Calculated properties

rhombohedral CdHgSeTe in R3m, (11-20) face, d_slab = 8.9 Å
functional: HSEsol
computed smallest direct gap: 1.525 eV

orthorhombic Cs2LiSb in Cmcm, (010) face, d_slab = 17.5 Å
functional: DFT (r2SCAN)
computed smallest direct gap: 0.592 eV

monoclinic rubidium ozonide in P21/c, (001) face, d_slab = 3.7 Å
functional: EV93
computed smallest direct gap: 0.225 eV

trigonal CsGeSbBr6 in P312, (11-20) face, d_slab = 10.8 Å
functional: hybrid DFT (HSE06)
computed smallest direct gap: 3.190 eV

monoclinic In2Al3N5 in C2, (100) face, d_slab = 10.9 Å
functional: HISS
computed smallest direct gap: 2.141 eV

orthorhombic CdHg3ZnSe5 in Imm2, (010) face, d_slab = 8.5 Å
functional: hybrid DFT (HSE06)
computed smallest direct gap: 1.585 eV

Na2LiPSe4 in I-4, (100) surface, 10.7 Å film
functional: PBEsol+D3(BJ)
computed smallest direct gap: 1.614 eV

orthorhombic In3Al2P3As2 in Imm2
functional: sX-LDA
computed smallest direct gap: 1.192 eV

trigonal SrBeSbH in P3m1, (11-20) face, d_slab = 8.4 Å
functional: hybrid DFT (HSE06)
computed smallest direct gap: 2.044 eV

rhombohedral Mg2Cd3SeTe4 in R3m, (11-20) face, d_slab = 4.5 Å
functional: hybrid DFT (HSE06)
computed smallest direct gap: 3.062 eV

lithium bromide, (11-20) thin film, approximately 8 Å thick, with Cl on the outermost Br sites
functional: hybrid DFT (HSE06)
computed smallest direct gap: 6.435 eV

Ruddlesden-Popper barium orthostannate
functional: DFT-PBEsol
computed smallest direct gap: 3.127 eV

Fr2PtI6, (111) film, about 13 Å thick (on the ordered crystal's own axes)
functional: hybrid DFT (HSE06)
computed smallest direct gap: 1.595 eV

monoclinic SrW2O6 in C2/m, (010) face, d_slab = 4.4 Å
functional: DFT-PBEsol
computed smallest direct gap: 2.778 eV

monoclinic W2S3Te in P2/m
functional: rVV10
computed smallest direct gap: 1.194 eV

rhombohedral CdGaSbTe in R3m, (11-20) face, d_slab = 8.8 Å
functional: hybrid DFT (HSE06)
computed smallest direct gap: 1.839 eV